At the HSE06-D3(BJ)//r2SCAN+rVV10 level, the reaction BH3(g) → BH2* + H* (dissociative adsorption) at the two atoms of one dimer (bare Si and bare Si) on adsorbate-free Si0.75Ge0.25(001)-(2×1) with its in-plane lattice constrained to that of Si (−1.0%) (slab model with a 2.36 nm² lateral cell) (remark: not checked against measurements; one random arrangement of the alloy) shows an adsorption energy before reaction (negative if bound) of -2.11 eV and a reaction energy (from the separated reactants to the product) of -2.02 eV. At the r2SCAN level, a Zn atom (bonded to 4 O; 3.88 Å from the defect) at interstitial H (charge -1; as H on metal; nearest metals Zn at 1.7 Å, Ga at 1.8 Å, Zn at 2.7 Å, Ga at 2.9 Å and Zn at 3.0 Å) in amorphous InGaZnO4 (a-InGaZnO4) (remark: such values missed their lab check; a learned potential made the glass; usually not the lowest form at this charge) shows a quadrupole coupling C_Q of ⁶⁷Zn of 41.2 MHz and a field-gradient asymmetry η of 0.29. At the detailed balance with unit sticking on r2SCAN+rVV10//rev-vdW-DF2 level, N2O_ads on cobalt (0001) (remark: the same calculation in rev-vdW-DF2 missed its lab check on binding energies; some starts fell apart, so it may be short-lived) shows a log10 of the desorption rate constant in s⁻¹ (200 °C) of 6.4, a log10 of the desorption rate constant in s⁻¹ (300 °C) of 8.2 and a log10 of the desorption rate constant in s⁻¹ (400 °C) of 9.3. According to r2SCAN on HSE06 geometries, Cu on Si's site in diamond cubic Si (space group Fd-3m) (charge 0, spin 1/2, about Cs symmetry, nucleus: Si with 4 Si at 2.36 to 2.37 Å, 4.46 Å from the atom with the most spin, mean of 2 alike) (remark: not the lowest state that a search found; not HSE06's ground state; may be spin-contaminated; sensitive to the k-mesh) has a net spin on the atom (in its Voronoi cell) of 0.026 electrons. At the r2SCAN level, rock salt GaN with Sc on 12.5% of the cation sites (stress-free, one quasi-random Ga42Sc6N48 cell) shows a lattice constant a of 4.259 Å. At the ωB97X-D3(BJ) level, gaseous PH2(OH) (name: hydroxyphosphine) shows a Hirshfeld charge on the P atom of 0.12 e, a Hirshfeld charge on each lone H on the central P of -0.01 e and a Hirshfeld charge on the hydroxo ligand of -0.10 e. At the r2SCAN level, C substituting for Sb at the (111) coherent twin boundary in GaSb (space group F-43m) (ortho-twin, in the -1 charge state) (remark: not checked against measurements) shows a segregation energy (on the site nearest the fault plane, negative if bound, from the side of the polar fault on which the guest's energy is lower) of 0.064 eV and a segregation energy (on the lowest site near the fault, negative if bound, from the side of the polar fault on which the guest's energy is lower) of 0.006 eV. According to r2SCAN molecular dynamics, the O primary knock-on atom (PKA) in SiO2 (α-quartz structure, PKA coordinated by 2 Si, 180-atom supercell, T = 0 K, recoil direction ~3° from [000-1] and 45° from the direction to a bonded neighbor, impact parameter 1.2 Å to the Si atom 1.1 Å ahead) has a farthest excursion of the struck atom (after a recoil of 11.9 eV) of 1.80 Å, a farthest excursion of the struck atom (after a recoil of 14.3 eV) of 2.07 Å, a farthest excursion of the struck atom (after a recoil of 17.2 eV) of 2.51 Å, a farthest excursion of the struck atom (after a recoil of 18.8 eV) of 2.95 Å and a farthest excursion of the struck atom (after a recoil of 20.6 eV) of 3.50 Å. At the r2SCAN level, a Si atom occupying a Hf lattice site complexed with a N atom occupying an O lattice site (SiHf–NO) in monoclinic HfO2 (defect charge -1, O site with CN = 4, C1 point symmetry) shows a mean distance from Si to 3 O neighbours (for the defect's Si) of 1.677 Å, a bond length N-Si (at the defect) of 1.757 Å and a net spin moment of 0 μB. According to r2SCAN+rVV10//rev-vdW-DF2, CH2CHC(O)CHCCHC_ads on ruthenium (0001) (remark: the same calculation in rev-vdW-DF2 missed its lab check) has a formation energy (against CH4(g), H2O(g) and H2(g)) of 6.52 eV. At the optB88-vdW//rev-vdW-DF2 level, SiH3OC(CH3)(CHC(CH3)(O))(a) fragmentation to acac(a) + SiH3(a) on (011)-oriented IrSi with a terminating layer of Si (axes chosen so that b < a < c) (acac: acetylacetonate) (remark: not checked against measurements; a lower, chelated state may have been missed) shows a reaction energy (each species adsorbed separately) of -1.07 eV. According to CCSD(T)//PBE0-D3(BJ), the gas-phase reaction VO(OiPr)3 → VO(OiPr)2 + OiPr (remark: not checked against measurements) has a bond dissociation enthalpy at 298 K of 385.6 kJ/mol.